compound; space group; theory; result
Sr-Cu-Sn compound Sr₂CuSn₃; No. 69; r²SCAN; "plasma frequency ωp 1.75 eV; RMS Fermi velocity 4.33 ×10⁵ m/s; bulk resistivity × electron mean free path 73.0 ×10⁻¹⁶ Ω m²; minimum plasma frequency 1.33 eV; largest principal plasma frequency 1.92 eV; product of bulk resistivity and mean free path (ρ0λ) along the optimal axis 58.0 ×10⁻¹⁶ Ω m²"
Cu₈SeS₅; No. 216; r²SCAN; "plasma frequency ωp 2.22 eV; RMS Fermi velocity 3.54 ×10⁵ m/s; bulk resistivity × electron mean free path 36.8 ×10⁻¹⁶ Ω m²"
Ba-Pt-Al compound BaPt₂Al₃; No. 12; r²SCAN; "plasma frequency ωp 3.56 eV; RMS Fermi velocity 5.27 ×10⁵ m/s; bulk resistivity × electron mean free path 22.0 ×10⁻¹⁶ Ω m²; minimum plasma frequency 2.23 eV; largest principal plasma frequency 4.87 eV; product of bulk resistivity and mean free path (ρ0λ) along the optimal axis 12.3 ×10⁻¹⁶ Ω m²"
V-Ni-Ru compound VNi₄Ru; No. 63; r²SCAN; "plasma frequency ωp 3.62 eV; RMS Fermi velocity 3.14 ×10⁵ m/s; bulk resistivity × electron mean free path 12.3 ×10⁻¹⁶ Ω m²; minimum plasma frequency 3.37 eV; largest principal plasma frequency 3.84 eV; product of bulk resistivity and mean free path (ρ0λ) along the optimal axis 10.9 ×10⁻¹⁶ Ω m²"
Pd-Zn compound PdZn₈; No. 139; r²SCAN; "plasma frequency ωp 7.91 eV; RMS Fermi velocity 13.3 ×10⁵ m/s; bulk resistivity × electron mean free path 10.9 ×10⁻¹⁶ Ω m²; minimum plasma frequency 7.45 eV; largest principal plasma frequency 8.75 eV; product of bulk resistivity and mean free path (ρ0λ) along the optimal axis 9.30 ×10⁻¹⁶ Ω m²"
La₂Ni₅C₃ (lanthanum nickel carbide); No. 127; r²SCAN; "plasma frequency ωp 1.13 eV; RMS Fermi velocity 1.79 ×10⁵ m/s; bulk resistivity × electron mean free path 77.8 ×10⁻¹⁶ Ω m²; minimum plasma frequency 1.09 eV; largest principal plasma frequency 1.15 eV; product of bulk resistivity and mean free path (ρ0λ) along the optimal axis 75.5 ×10⁻¹⁶ Ω m²"
Y₃Pd₄P₄ (yttrium palladium phosphide); No. 71; r²SCAN; "plasma frequency ωp 2.97 eV; RMS Fermi velocity 3.89 ×10⁵ m/s; bulk resistivity × electron mean free path 23.6 ×10⁻¹⁶ Ω m²; minimum plasma frequency 2.24 eV; largest principal plasma frequency 3.55 eV; product of bulk resistivity and mean free path (ρ0λ) along the optimal axis 17.9 ×10⁻¹⁶ Ω m²"
Zr-Ga compound Zr₂Ga₃; No. 43; r²SCAN; "plasma frequency ωp 3.31 eV; RMS Fermi velocity 4.08 ×10⁵ m/s; bulk resistivity × electron mean free path 19.7 ×10⁻¹⁶ Ω m²; minimum plasma frequency 2.58 eV; largest principal plasma frequency 4.09 eV; product of bulk resistivity and mean free path (ρ0λ) along the optimal axis 13.7 ×10⁻¹⁶ Ω m²"
AgSb3; R-3m; r2SCAN+rVV10; "plasma frequency ωp 7.81 eV; RMS Fermi velocity 11.3 ×10⁵ m/s; bulk resistivity × electron mean free path 9.78 ×10⁻¹⁶ Ω m²; minimum plasma frequency 7.54 eV; largest principal plasma frequency 8.33 eV; product of bulk resistivity and mean free path (ρ0λ) along the optimal axis 9.04 ×10⁻¹⁶ Ω m²"
Y2Hf4In3N3; C2/c; r²SCAN; "plasma frequency ωp 2.95 eV; RMS Fermi velocity 4.31 ×10⁵ m/s; bulk resistivity × electron mean free path 26.4 ×10⁻¹⁶ Ω m²; minimum plasma frequency 1.55 eV; largest principal plasma frequency 3.61 eV; product of bulk resistivity and mean free path (ρ0λ) along the optimal axis 18.4 ×10⁻¹⁶ Ω m²"
Mg-Ga-Al compound MgGa₅Al; No. 123; r²SCAN; "plasma frequency ωp 8.54 eV; RMS Fermi velocity 12.3 ×10⁵ m/s; bulk resistivity × electron mean free path 8.66 ×10⁻¹⁶ Ω m²; minimum plasma frequency 8.29 eV; largest principal plasma frequency 8.66 eV; product of bulk resistivity and mean free path (ρ0λ) along the optimal axis 8.41 ×10⁻¹⁶ Ω m²"
LaPd4CuIn2; R-3m; r²SCAN; "plasma frequency ωp 4.68 eV; RMS Fermi velocity 5.81 ×10⁵ m/s; bulk resistivity × electron mean free path 14.3 ×10⁻¹⁶ Ω m²; minimum plasma frequency 3.72 eV; largest principal plasma frequency 5.10 eV; product of bulk resistivity and mean free path (ρ0λ) along the optimal axis 12.0 ×10⁻¹⁶ Ω m²"
Na₂Au₃Si₂ (sodium gold silicide); No. 12; r²SCAN; "plasma frequency ωp 4.29 eV; RMS Fermi velocity 8.64 ×10⁵ m/s; bulk resistivity × electron mean free path 25.0 ×10⁻¹⁶ Ω m²; minimum plasma frequency 2.84 eV; largest principal plasma frequency 5.03 eV; product of bulk resistivity and mean free path (ρ0λ) along the optimal axis 18.6 ×10⁻¹⁶ Ω m²"
Ca-La-Al compound CaLaAl; No. 194; r²SCAN; "plasma frequency ωp 0.93 eV; RMS Fermi velocity 2.58 ×10⁵ m/s; bulk resistivity × electron mean free path 162 ×10⁻¹⁶ Ω m²; minimum plasma frequency 0.67 eV; largest principal plasma frequency 1.29 eV; product of bulk resistivity and mean free path (ρ0λ) along the optimal axis 88.2 ×10⁻¹⁶ Ω m²"
Zr₃TiNb₃N₈ (zirconium titanium niobium nitride); No. 166; r²SCAN; "plasma frequency ωp 5.10 eV; RMS Fermi velocity 5.38 ×10⁵ m/s; bulk resistivity × electron mean free path 11.2 ×10⁻¹⁶ Ω m²; minimum plasma frequency 4.32 eV; largest principal plasma frequency 5.45 eV; product of bulk resistivity and mean free path (ρ0λ) along the optimal axis 10.2 ×10⁻¹⁶ Ω m²"
CaPd₅Sb₂ (calcium palladium antimonide); No. 71; r²SCAN; "plasma frequency ωp 3.75 eV; RMS Fermi velocity 4.07 ×10⁵ m/s; bulk resistivity × electron mean free path 16.2 ×10⁻¹⁶ Ω m²; minimum plasma frequency 3.24 eV; largest principal plasma frequency 4.13 eV; product of bulk resistivity and mean free path (ρ0λ) along the optimal axis 13.8 ×10⁻¹⁶ Ω m²"
BaBi2O5; Cmcm; r²SCAN; "plasma frequency ωp 0.68 eV; RMS Fermi velocity 2.81 ×10⁵ m/s; bulk resistivity × electron mean free path 334 ×10⁻¹⁶ Ω m²; minimum plasma frequency 0.36 eV; largest principal plasma frequency 1.01 eV; product of bulk resistivity and mean free path (ρ0λ) along the optimal axis 165 ×10⁻¹⁶ Ω m²"
Ca-Ag-Au compound Ca₃Ag₃Au; No. 148; r²SCAN; "plasma frequency ωp 3.74 eV; RMS Fermi velocity 5.74 ×10⁵ m/s; bulk resistivity × electron mean free path 21.5 ×10⁻¹⁶ Ω m²; minimum plasma frequency 3.60 eV; largest principal plasma frequency 4.01 eV; product of bulk resistivity and mean free path (ρ0λ) along the optimal axis 19.5 ×10⁻¹⁶ Ω m²"
BaPdGa₂Ge (barium palladium gallium germanide); No. 107; r²SCAN; "plasma frequency ωp 5.16 eV; RMS Fermi velocity 7.37 ×10⁵ m/s; bulk resistivity × electron mean free path 14.1 ×10⁻¹⁶ Ω m²; minimum plasma frequency 4.19 eV; largest principal plasma frequency 5.59 eV; product of bulk resistivity and mean free path (ρ0λ) along the optimal axis 12.0 ×10⁻¹⁶ Ω m²"
SrIrN; P42/mmc; r²SCAN; "plasma frequency ωp 5.54 eV; RMS Fermi velocity 9.16 ×10⁵ m/s; bulk resistivity × electron mean free path 14.9 ×10⁻¹⁶ Ω m²; minimum plasma frequency 1.25 eV; largest principal plasma frequency 6.72 eV; product of bulk resistivity and mean free path (ρ0λ) along the optimal axis 10.1 ×10⁻¹⁶ Ω m²"
Zr₄AlSnN₂ (zirconium aluminum tin nitride); No. 187; r²SCAN; "plasma frequency ωp 4.28 eV; RMS Fermi velocity 5.73 ×10⁵ m/s; bulk resistivity × electron mean free path 16.4 ×10⁻¹⁶ Ω m²; minimum plasma frequency 2.93 eV; largest principal plasma frequency 4.81 eV; product of bulk resistivity and mean free path (ρ0λ) along the optimal axis 13.8 ×10⁻¹⁶ Ω m²"
Ba12Pt5In; C2/m; r2SCAN+rVV10; "plasma frequency ωp 1.69 eV; RMS Fermi velocity 2.95 ×10⁵ m/s; bulk resistivity × electron mean free path 54.1 ×10⁻¹⁶ Ω m²; minimum plasma frequency 1.51 eV; largest principal plasma frequency 1.97 eV; product of bulk resistivity and mean free path (ρ0λ) along the optimal axis 40.7 ×10⁻¹⁶ Ω m²"
CaRhAs2; I4/mmm; r²SCAN; "plasma frequency ωp 4.92 eV; RMS Fermi velocity 7.00 ×10⁵ m/s; bulk resistivity × electron mean free path 17.2 ×10⁻¹⁶ Ω m²; minimum plasma frequency 1.52 eV; largest principal plasma frequency 5.92 eV; product of bulk resistivity and mean free path (ρ0λ) along the optimal axis 12.2 ×10⁻¹⁶ Ω m²"
Ag-Au compound AgAu₃; No. 65; r²SCAN; "plasma frequency ωp 8.76 eV; RMS Fermi velocity 14.0 ×10⁵ m/s; bulk resistivity × electron mean free path 9.18 ×10⁻¹⁶ Ω m²; minimum plasma frequency 8.33 eV; largest principal plasma frequency 9.32 eV; product of bulk resistivity and mean free path (ρ0λ) along the optimal axis 8.16 ×10⁻¹⁶ Ω m²"
calcium digermanide (CaGe₂); No. 164; r²SCAN; "plasma frequency ωp 1.53 eV; RMS Fermi velocity 4.03 ×10⁵ m/s; bulk resistivity × electron mean free path 97.0 ×10⁻¹⁶ Ω m²; minimum plasma frequency 1.50 eV; largest principal plasma frequency 1.57 eV; product of bulk resistivity and mean free path (ρ0λ) along the optimal axis 94.8 ×10⁻¹⁶ Ω m²"
Ca₂Yb(BO₃)₂; No. 12; r²SCAN; "plasma frequency ωp 0.72 eV; RMS Fermi velocity 1.24 ×10⁵ m/s; bulk resistivity × electron mean free path 245 ×10⁻¹⁶ Ω m²; minimum plasma frequency 0.64 eV; largest principal plasma frequency 0.79 eV; product of bulk resistivity and mean free path (ρ0λ) along the optimal axis 213 ×10⁻¹⁶ Ω m²"
Pd-Zr-Al compound Pd₂ZrAl; No. 123; r²SCAN; "plasma frequency ωp 5.85 eV; RMS Fermi velocity 6.61 ×10⁵ m/s; bulk resistivity × electron mean free path 10.1 ×10⁻¹⁶ Ω m²; minimum plasma frequency 4.68 eV; largest principal plasma frequency 6.36 eV; product of bulk resistivity and mean free path (ρ0λ) along the optimal axis 8.24 ×10⁻¹⁶ Ω m²"
CuMnBr5; C2/c; r2SCAN+U+rVV10; "plasma frequency ωp 0.60 eV; RMS Fermi velocity 1.08 ×10⁵ m/s; bulk resistivity × electron mean free path 162 ×10⁻¹⁶ Ω m²; minimum plasma frequency 0.49 eV; largest principal plasma frequency 0.65 eV; product of bulk resistivity and mean free path (ρ0λ) along the optimal axis 130 ×10⁻¹⁶ Ω m²"
MgZnAl6; Amm2; r²SCAN; "plasma frequency ωp 9.92 eV; RMS Fermi velocity 13.1 ×10⁵ m/s; bulk resistivity × electron mean free path 6.84 ×10⁻¹⁶ Ω m²; minimum plasma frequency 9.66 eV; largest principal plasma frequency 10.24 eV; product of bulk resistivity and mean free path (ρ0λ) along the optimal axis 6.44 ×10⁻¹⁶ Ω m²"
NbCr3Ga2C2; P3m1; r²SCAN; "plasma frequency ωp 2.56 eV; RMS Fermi velocity 3.52 ×10⁵ m/s; bulk resistivity × electron mean free path 28.8 ×10⁻¹⁶ Ω m²; minimum plasma frequency 0.94 eV; largest principal plasma frequency 3.06 eV; product of bulk resistivity and mean free path (ρ0λ) along the optimal axis 20.0 ×10⁻¹⁶ Ω m²"
Ni₈Ge₂P; No. 71; r²SCAN; "plasma frequency ωp 3.84 eV; RMS Fermi velocity 3.44 ×10⁵ m/s; bulk resistivity × electron mean free path 12.4 ×10⁻¹⁶ Ω m²; minimum plasma frequency 3.24 eV; largest principal plasma frequency 4.80 eV; product of bulk resistivity and mean free path (ρ0λ) along the optimal axis 7.77 ×10⁻¹⁶ Ω m²"
Ti₅Ge₂Sb; No. 140; r²SCAN; "plasma frequency ωp 2.44 eV; RMS Fermi velocity 1.97 ×10⁵ m/s; bulk resistivity × electron mean free path 17.6 ×10⁻¹⁶ Ω m²; minimum plasma frequency 2.29 eV; largest principal plasma frequency 2.51 eV; product of bulk resistivity and mean free path (ρ0λ) along the optimal axis 16.8 ×10⁻¹⁶ Ω m²"